Calculated properties

formula & space group & functional & result \\
\hline
PuRuB$_{2}$ (plutonium ruthenium boride) & Pnma, No. 62 & r2SCAN & formation energy from the elements -0.55 eV/atom \\
Cs$_{3}$ScU$_{2}$Te$_{6}$ (cesium scandium uranium telluride) & C2/m, No. 12 & r2SCAN+rVV10 & conduction-band effective mass 0.45 mₑ \\
C$_{2}$H$_{5}$Cl$_{3}$O & Pca2$_{1}$, No. 29 & r2SCAN+rVV10 & m$_{e}$*[001] 7.9 mₑ; electron effective mass along the a axis 26 mₑ; conduction-band effective mass along b 35 mₑ \\
BCaO$_{4}$Pr & Pnma, No. 62 & r2SCAN & c-axis hole effective mass 1.0 mₑ; a-axis hole effective mass 2.1 mₑ; hole effective mass along [010] 5.3 mₑ \\